Simulation summary

We ran DD-PBE0 on HSE06 geometries on a vanadium-on-Si substitution in 3C-silicon carbide (F4̄3m) (3C polytype, charge 0, spin 1/2, about D2d symmetry, nucleus: V with 4 C at 1.96 Å, part of the defect and with the most spin) (remark: transition-metal guests' couplings missed their lab check; the orbital term is left out, and may be large) and found that its A_iso(⁵¹V) is -60.0 MHz and its ⁵¹V anisotropic hyperfine coupling constant b (A∥ = A_iso + 2b) is -91.4 MHz.